Calculated properties

The point defect C_i in monoclinic HfO2 (charge +1, spin 1/2, about C1 symmetry, nucleus: Hf with 7 O at 2.04 to 2.32 Å, 3.35 Å from the atom with the most spin) was studied in DD-PBE0 on HSE06 geometries (remark: the isotropic part lacks core polarization), where its isotropic hyperfine coupling constant of ¹⁷⁷Hf equals 15.3 MHz and its ¹⁷⁷Hf anisotropic hyperfine parameter b (A∥ = a + 2b) equals 1.19 MHz.